DFT results

compound & space group & case & theory & calculated VBM–CBM gap [eV] & lab value \\
\hline
LiZn2GaS4 & I-42m & - & DFT-HSE06 & 3.67 & - \\
Hg2CdI6 & C2/c & - & DFT-HSE06 & 2.60 & - \\
layered perovskite strontium pyroniobate & Cmc2$_{1}$ & - & DFT-r2SCAN & 3.21 & band gap = 3.9 eV (layered perovskite) \\
Y$_{2}$Te$_{5}$O$_{13}$ & P$\bar{1}$ & - & DFT-HSE06 & 4.36 & - \\
CdBiSb & P1 & - & DFT-HSE06 & 0.00 & - \\
AgAlSeS & Cc & - & an optimally tuned hybrid with spin-orbit coupling & 3.38 & - \\
ordered Hg$_{0.25}$Cd$_{0.75}$Te & I$\bar{4}$2m & - & DFT-HSE06 & 1.15 & Hg0.25Cd0.75Te (alloy, F-43m): optical gap = 1.03 eV (film, electrodeposited, annealed at 300 C, optical absorption) \\
GeMo31S64 & P-6m2 & - & DFT-HSE06 & 0.41 & - \\
Bi$_{2}$AsS$_{2}$ & C2/m & - & DFT-HSE06 & 0.68 & - \\
Sr$_{15}$PbCo$_{8}$Nb$_{8}$O$_{48}$ & F$\bar{4}$3m & - & r2SCAN+U & 2.46 & - \\
ordered Sc$_{0.5}$Ga$_{0.5}$N & Pna2$_{1}$ & - & DD-r2SCANH with spin-orbit coupling & 4.92 & - \\
LiSnF$_{5}$ & C2/c & - & DFT-HSE06 & 7.26 & - \\
Na$_{2}$SbBr$_{5}$ & C2 & - & DFT-HSE06 & 2.00 & - \\
Sc$_{3}$TaO$_{7}$ & Amm2 & - & DFT-HSE06 & 5.22 & - \\
SrSnTeO$_{6}$ & P312 & - & DFT-HSE06 & 4.69 & - \\
Cs$_{12}$Pb$_{11}$ZnBr$_{24}$Cl$_{12}$ & C2/m & nonmagnetic calculation & HSEsol & 3.73 & - \\
ZnGa$_{2}$SnO$_{6}$ & R3 & - & DFT-r2SCAN & 2.50 & - \\
PbBi2TeSe3 & P21/m & - & DFT-HSE06 & 1.10 & - \\
RbKCO$_{3}$ & C2/c & - & QSGW & 9.00 & - \\
hexagonal Mn3Sn & P63/mmc & - & DFT-r2SCAN & 0.00 & band gap = 0 eV (a metal, no gap) \\
SiAsS & P$\bar{1}$ & - & DFT-HSE06 & 1.94 & - \\
AlTiN$_{2}$ & P4/mmm & - & DFT-r2SCAN & 0.00 & - \\
ordered K$_{1.5}$Na$_{0.5}$Se & Ibam & - & G0W0 with spin-orbit coupling & 3.90 & - \\
Ni$_{5}$Ga$_{2}$Sb & I4/mmm & - & DFT-r2SCAN & 0.00 & - \\